| Compound | Case | Method | Remark | Result |
|---|---|---|---|---|
| exchange reaction TiHF₃(g) + SiH₄(g) → TiH₂F₂(g) + SiH₃F(g) | - | CCSD(T)//ωB97X-D3(BJ) | not checked against measurements | ΔrH(298 K) 92.4 kJ/mol |
| addition reaction MoOCl₃ + N₂H₄ → Mo(NH₂NH)(OH)Cl₃ in the gas phase | - | r2SCAN-D4//ωB97X-D3(BJ) | not checked against measurements | ΔrH(298 K) -56.4 kJ/mol |
| gas-phase reaction TaI₅ + HBr → TaBrI₄ + HI | - | r2SCAN-D4//ωB97X-D3(BJ) | the same calculation in ωB97M-V missed its lab check on transition metals' reaction enthalpies | ΔrH(298 K) -16.0 kJ/mol |
| gas-phase reaction Ta(OH)F₄ + H₂O → Ta(OH)₂F₃ + HF | - | PBE0-D3(BJ)//ωB97X-D3(BJ) | the same calculation in ωB97M-V missed its lab check on transition metals' reaction enthalpies | ΔrH(298 K) 29.9 kJ/mol |
| gas-phase oxidative addition WCp2 + SiH2Cl2 → W(SiH2Cl)Cp2Cl | - | PW6B95-D3(BJ)//ωB97X-D3(BJ) | the same calculation in ωB97M-V missed its lab check on transition metals' reaction enthalpies; strong spin-orbit coupling is left out | ΔrH(298 K) -197.8 kJ/mol |
| the gas-phase silylation Ir(EtCp)(CO)2 + SiH4 → Ir(SiH3)(CO)2 + EtCpH | EtCpH: 1-ethylcyclopentadiene | PW6B95-D3(BJ)//ωB97X-D3(BJ) | not checked against measurements | ΔrH(298 K) 144.8 kJ/mol |
| gas-phase reaction Hf(CH₃O)₄ + HCOOH → Hf(CH₃O)₃(HCOO) + CH₃OH | - | PBE0-D3(BJ)//ωB97X-D3(BJ) | the same calculation in ωB97M-V missed its lab check on transition metals' reaction enthalpies | ΔrH(298 K) -30.6 kJ/mol |
| gas-phase formation of GeH₃SiCl₃ and H₂ from GeH₄ and SiHCl₃ by silylation | - | PBE0-D3(BJ)//ωB97X-D3(BJ) | not checked against measurements | ΔrH(298 K) -8.7 kJ/mol |
| exchange reaction SnHCl(g) + AlH₃(g) → SnH₂(g) + AlH₂Cl(g) | - | CCSD(T)//ωB97X-D3(BJ) | not checked against measurements | ΔrH(298 K) -29.5 kJ/mol |
| gas-phase oxidative addition Ru(acac)2(CO) + HI → RuH(acac)2I(CO) | acac: acetylacetonate | ωB97M-V//ωB97X-D3(BJ) | this method missed its lab check on transition metals' reaction enthalpies; a species has a lower, rearranged form | ΔrH(298 K) 0.4 kJ/mol; reaction Gibbs energy ΔrG at 100 °C and 1 bar 56.2 kJ/mol; reaction Gibbs energy ΔrG at 200 °C and 1 bar 71.5 kJ/mol; reaction Gibbs energy ΔrG at 300 °C and 1 bar 86.9 kJ/mol; reaction Gibbs energy ΔrG at 400 °C and 1 bar 102.2 kJ/mol |
| the gas-phase protolysis Ru(Me-amd)2(CO)2 + H2O2 → Ru(Me-amd)(OOH)(CO)2 + HMe-amd | HMe-amd: N,N'-dimethylacetamidine, Me-amd: N,N'-dimethylacetamidinate | PBE0-D3(BJ)//ωB97X-D3(BJ) | the same calculation in ωB97M-V missed its lab check on transition metals' reaction enthalpies | ΔrH(298 K) 67.8 kJ/mol |
| gas-phase abstraction Al(CH3CH(CH3)O)(CH3)2 + Cl → Al(CH3CH(CH3)O)(CH2)(CH3) + HCl | - | PW6B95-D3(BJ)//ωB97X-D3(BJ) | - | ΔrH(298 K) -16.1 kJ/mol |
| gas-phase reaction SnCl₄ + CH₃SH → Sn(CH₃S)Cl₃ + HCl | - | CCSD(T)//ωB97X-D3(BJ) | - | ΔrH(298 K) 8.9 kJ/mol |
| gas-phase reaction Al(CH3)3 + Si(NH2)(OSiH3)3 → Al(NHSi(OSiH3)3)(CH3)2 + CH4 | second reactant: a molecular model of an amino group on oxide; surface modeled: silicon oxynitride | ωB97M-V//ωB97X-D3(BJ) | not checked against measurements; the new group bends back onto the metal, which a surface may not allow | ΔrH(298 K) -131.9 kJ/mol; reaction Gibbs energy ΔrG at 100 °C and 1 bar -107.3 kJ/mol; reaction Gibbs energy ΔrG at 200 °C and 1 bar -100.9 kJ/mol; reaction Gibbs energy ΔrG at 300 °C and 1 bar -94.5 kJ/mol; reaction Gibbs energy ΔrG at 400 °C and 1 bar -88.1 kJ/mol |
| the gas-phase ligand exchange RuH2Cl2 + AlH3 → RuH3Cl + AlH2Cl | - | CCSD(T)//ωB97X-D3(BJ) | not checked against measurements; a species has a lower, rearranged form; a species is a high-lying singlet, not what would really form | ΔrH(298 K) -47.2 kJ/mol |
| gas-phase reaction GaF₃ + H₂O₂ → Ga(OOH)F₂ + HF | - | CCSD(T)//ωB97X-D3(BJ) | - | ΔrH(298 K) 15.4 kJ/mol |
| the gas-phase protolysis Ta(N(CH3)2)5 + CH3OH → Ta(N(CH3)2)4(CH3O) + HN(CH3)2 | - | r2SCAN-D4//ωB97X-D3(BJ) | the same calculation in ωB97M-V missed its lab check on transition metals' reaction enthalpies | ΔrH(298 K) -63.6 kJ/mol |
| the gas-phase ligand exchange MoO2F2 + TiCl4 → MoO2ClF + TiCl3F | - | CCSD(T)//ωB97X-D3(BJ) | not checked against measurements | ΔrH(298 K) -22.7 kJ/mol |
| gas-phase reaction VCl₄ + HI → VCl₃I + HCl | - | ωB97M-V//ωB97X-D3(BJ) | this method missed its lab check on transition metals' reaction enthalpies | ΔrH(298 K) 6.0 kJ/mol; reaction Gibbs energy ΔrG at 100 °C and 1 bar 2.9 kJ/mol; reaction Gibbs energy ΔrG at 200 °C and 1 bar 2.3 kJ/mol; reaction Gibbs energy ΔrG at 300 °C and 1 bar 1.8 kJ/mol; reaction Gibbs energy ΔrG at 400 °C and 1 bar 1.3 kJ/mol |
| the gas-phase ligand exchange WOF4 + SiH3N(CH3)2 → WO(N(CH3)2)F3 + SiH3F | - | PBE0-D3(BJ)//ωB97X-D3(BJ) | not checked against measurements | ΔrH(298 K) -53.9 kJ/mol |
| insertion Al(CH₃)₂Cl(g) + SiHCl(g) → Al(SiHCl₂)(CH₃)₂(g) | - | CCSD(T)//ωB97X-D3(BJ) | - | ΔrH(298 K) -110.0 kJ/mol |
| gas-phase reaction TaH₂Cl₃ + H₂ → TaH₃Cl₂ + HCl | - | r2SCAN-D4//ωB97X-D3(BJ) | the same calculation in ωB97M-V missed its lab check on transition metals' reaction enthalpies | ΔrH(298 K) 153.2 kJ/mol |
| the gas-phase ligand exchange Ir(CH2CHCHCH2)Cp + AlCl3 → Ir(CH2CHCHCH2)Cl + AlCpCl2 | - | CCSD(T)//ωB97X-D3(BJ) | not checked against measurements | ΔrH(298 K) 182.3 kJ/mol |
| the gas-phase abstraction Ga(C2H5)3 + NH2 → Ga(CH3CH)(C2H5)2 + NH3 | - | r2SCAN-D4//ωB97X-D3(BJ) | - | ΔrH(298 K) -58.8 kJ/mol |
| gas-phase protolysis Pt(CH3)(cod)Cl + HCl → Pt(cod)Cl2 + CH4 | cod: 1,5-cyclooctadiene | PW6B95-D3(BJ)//ωB97X-D3(BJ) | the same calculation in ωB97M-V missed its lab check on transition metals' reaction enthalpies | ΔrH(298 K) -94.0 kJ/mol |
| the gas-phase ligand exchange Al(CH3)2Cl + Si(CH3)3(N(CH3)2) → Al(N(CH3)2)(CH3)Cl + Si(CH3)4 | - | PBE0-D3(BJ)//ωB97X-D3(BJ) | not checked against measurements | ΔrH(298 K) -36.9 kJ/mol |
| gas-phase ligand exchange Rh(C2H4)2(acac) + AlCl3 → Rh(C2H4)2Cl + Al(acac)Cl2 | acac: acetylacetonate | ωB97M-V//ωB97X-D3(BJ) | not checked against measurements | ΔrH(298 K) -78.5 kJ/mol; reaction Gibbs energy ΔrG at 100 °C and 1 bar -85.0 kJ/mol; reaction Gibbs energy ΔrG at 200 °C and 1 bar -86.5 kJ/mol; reaction Gibbs energy ΔrG at 300 °C and 1 bar -88.0 kJ/mol; reaction Gibbs energy ΔrG at 400 °C and 1 bar -89.5 kJ/mol |
| gas-phase protolysis WHCp2(OH) + H2O → WCp2(OH)2 + H2 | - | ωB97M-V//ωB97X-D3(BJ) | this method missed its lab check on transition metals' reaction enthalpies | ΔrH(298 K) 5.1 kJ/mol; reaction Gibbs energy ΔrG at 100 °C and 1 bar 19.7 kJ/mol; reaction Gibbs energy ΔrG at 200 °C and 1 bar 23.2 kJ/mol; reaction Gibbs energy ΔrG at 300 °C and 1 bar 26.4 kJ/mol; reaction Gibbs energy ΔrG at 400 °C and 1 bar 29.4 kJ/mol |
| the gas-phase protolysis Rh(MeCp)(chd) + HCOOH → Rh(HCOO)(chd) + MeCpH | MeCpH: 1-methylcyclopentadiene, chd: 1,3-cyclohexadiene | ωB97M-V//ωB97X-D3(BJ) | this method missed its lab check on transition metals' reaction enthalpies | ΔrH(298 K) 93.4 kJ/mol; reaction Gibbs energy ΔrG at 100 °C and 1 bar 86.4 kJ/mol; reaction Gibbs energy ΔrG at 200 °C and 1 bar 84.6 kJ/mol; reaction Gibbs energy ΔrG at 300 °C and 1 bar 82.9 kJ/mol; reaction Gibbs energy ΔrG at 400 °C and 1 bar 81.2 kJ/mol |
| exchange reaction GeH₂Cl₂(g) + SiH₄(g) → GeH₃Cl(g) + SiH₃Cl(g) | - | CCSD(T)//ωB97X-D3(BJ) | not checked against measurements | ΔrH(298 K) -17.5 kJ/mol |
| protonolysis reaction HfCl₄ + (CH₃)₂NNH₂ → Hf(CH₃N(CH₃)NH)Cl₃ + HCl in the gas phase | - | PBE0-D3(BJ)//ωB97X-D3(BJ) | the same calculation in ωB97M-V missed its lab check on transition metals' reaction enthalpies | ΔrH(298 K) 14.2 kJ/mol |
| gas-phase reaction TiF₄ + CH₃CH₂OH → Ti(CH₃CH₂O)F₃ + HF | - | ωB97M-V//ωB97X-D3(BJ) | this method missed its lab check on transition metals' reaction enthalpies | ΔrH(298 K) 19.8 kJ/mol; reaction Gibbs energy ΔrG at 100 °C and 1 bar 19.0 kJ/mol; reaction Gibbs energy ΔrG at 200 °C and 1 bar 19.8 kJ/mol; reaction Gibbs energy ΔrG at 300 °C and 1 bar 20.5 kJ/mol; reaction Gibbs energy ΔrG at 400 °C and 1 bar 21.3 kJ/mol |